CrGe2F6 [C2/c] by r2SCAN+U+rVV10 shifted to the HSE06 gap → long-wavelength refractive index 1.67, ion-clamped dielectric constant 2.80, real refractive index (589 nm) 1.70, long-wavelength refractive-index anisotropy 0.040, birefringence at 589 nm 0.046, Abbe no. 36
CH4N5Cl [Cc] by r2SCAN+rVV10 shifted to the HSE06 gap → long-wavelength refractive index 1.72, ion-clamped dielectric constant 2.95, real refractive index (589 nm) 1.75, long-wavelength refractive-index anisotropy 0.473, birefringence at 589 nm 0.512, Abbe no. 30
LaYO2(O2) [Cm] by r2SCAN shifted to the HSE06 gap → long-wavelength refractive index 1.95, ion-clamped dielectric constant 3.79, real refractive index (589 nm) 1.98, long-wavelength refractive-index anisotropy 0.120, birefringence at 589 nm 0.129, Abbe no. 43
Sr3AtO7 [Cm] by r2SCAN shifted to the HSE06 gap → long-wavelength refractive index 1.92, ion-clamped dielectric constant 3.70, real refractive index (589 nm) 2.02, long-wavelength refractive-index anisotropy 0.068, birefringence at 589 nm 0.110, E_onset (direct absorption, α = 1/μm) 2.68 eV
La2MgRuO6 (lanthanum magnesium ruthenium oxide) [R-3] by r2SCAN shifted to the HSE06 gap → long-wavelength refractive index 2.37, ion-clamped dielectric constant 5.60, real refractive index (589 nm) 4.34, long-wavelength refractive-index anisotropy 0.023, birefringence at 589 nm 0.458, E_onset (direct absorption, α = 1/μm) 2.09 eV
Na2NiPd2O6 (sodium nickel palladium oxide) [C2/m] by r2SCAN+U shifted to the HSE06 gap → long-wavelength refractive index 2.38, ion-clamped dielectric constant 5.67, real refractive index (589 nm) 2.56, long-wavelength refractive-index anisotropy 0.375, birefringence at 589 nm 0.462, E_onset (direct absorption, α = 1/μm) 2.77 eV
KTl2AlF6 (potassium thallium aluminum fluoride) [Fm-3m] by r2SCAN shifted to the HSE06 gap → long-wavelength refractive index 1.67, ion-clamped dielectric constant 2.80, real refractive index (589 nm) 1.70, Abbe no. 39, E_onset (direct absorption, α = 1/μm) 5.86 eV, calculated absorption onset relative to the band gap 0.00 eV
C21H15FO2S [P21] by r2SCAN+rVV10 shifted to the HSE06 gap → long-wavelength refractive index 1.90, ion-clamped dielectric constant 3.61, real refractive index (589 nm) 1.99, long-wavelength refractive-index anisotropy 0.551, birefringence at 589 nm 0.697, Abbe no. 11